Simulation summary

crystal & case & method & effective number of nearest neighbors of Hf & average bond length l$_{av}$ of Hf [angstrom] & effective number of nearest neighbors of Zr & average bond length l$_{av}$ of Zr [angstrom] & effective number of nearest neighbors of O & average bond length l$_{av}$ of O [angstrom] \\
\hline
non-polar orthorhombic (Pbcn) Hf0.5Zr0.5O2 & clamped to the polar phase's (111) plane at +3% biaxial strain, in its own lowest orientation, one quasi-random Hf16Zr16O64 cell & r²SCAN+rVV10 & 5.8 & 2.089 & 5.8 & 2.103 & 2.9 & 2.097 \\